Simulation summary

hydroxylated monoclinic HfO₂(1̄11) slab carrying 2.3 bridging and 2.3 terminal OH groups per square nanometer, band of the O-H stretch of hydrogen-bonded OH bonded to two Hf (the 2nd highest in wavenumber of 3 such; one mode per cell) at the reacting site after the step O-H* + TaCl5 → O-TaCl4* + HCl, 1.3 nm² cell by DFT-PBEsol (remark: the product may have lower forms) => mean length of the bonds involved in the stretch 1.020 Å
cubic ZnTe (zinc telluride) (F4̄3m, No. 216), (100) face, 18.3 Å slab, with a stepped cut in a cell of 6.12 × 6.12 Å, for the outermost Zn atom by DFT (r2SCAN) (remark: the clean faces are a reconstruction, which may need heat to form; may depend on the slab's thickness) => q_Bader 0.48 e, minimum Zn-Te distance 2.438 Å